compound  space group  system  method  bulk modulus [GPa]  observed
GaAsO₃  Pnma, #62  -  r2SCAN+rVV10  146  -
MoPt₂Zn  P4/mmm, #123  -  r²SCAN  234  -
Hf2Ge  I4/mcm  -  r²SCAN  142  -
Ti₂TcAl  Fm3̄m, #225  -  r²SCAN  170  -
Be₄B  P4/nmm, #129  -  r²SCAN  141  bulk modulus 123 GPa (298 K, adiabatic)
Zr₂GeH  I4/mcm, #140  -  r²SCAN  138  -
Rh₂GeSi  P2₁/m, #11  -  r²SCAN  188  -
LuMgPb  P-62m  no spin  r²SCAN  58  -
Li2O  Pnma  -  r²SCAN  80  bulk modulus 188 GPa (anti-cottunite)
Cs₂TaNF₄  P4mm, #99  -  r2SCAN+rVV10  27  -
Mo₅O₁₄Cl₂  Cm, #8  -  r2SCAN+rVV10  39  -
SrPd2Hg  P63/mmc  no spin  r²SCAN  45  -